Simulation summary

[ωB97M-V//ωB97X-D3(BJ)] the gas-phase dissociative electron attachment e⁻ + tBu-amd → (CH3)3CNCNC(CH3)3⁻ (as loosely held pieces) + CH3, parent molecule: the neutral radical of the N,N'-di-tert-butylacetamidinato ligand (remark: not checked against measurements): thermochemical threshold at 0 K = 0.94 eV
[r²SCAN] sinoite (Si2N2O), vacancy-H pair (v_N–H_i), net charge -2 e: Si Bader charge (one atom, 3.3 Å from the defect center) = 3.11 e, N Bader charge (one atom, 3.5 Å from the defect center) = -2.32 e
[CCSD(T)//ωB97X-D3(BJ)] gas-phase dissociative ionization e⁻ + GeMe2Cl → GeMe2 + Cl⁺ + 2 e⁻ (remark: not checked against measurements; a structure keeps a stray imaginary mode): thermochemical threshold at 0 K = 15.99 eV
[scalar-relativistic r2SCAN] isolated system of one neutral zinc atom and one neutral technetium atom, most stable electronic state found, plus sign indicates excess positive charge on the Tc side: dipole moment at R = 1.3 Å = 3.59 D, dipole moment at R = 1.4 Å = 3.20 D, dipole moment at R = 1.5 Å = 2.50 D, dipole moment at R = 1.6 Å = 2.28 D, dipole moment at R = 1.8 Å = 1.84 D, dipole moment at R = 2 Å = 1.49 D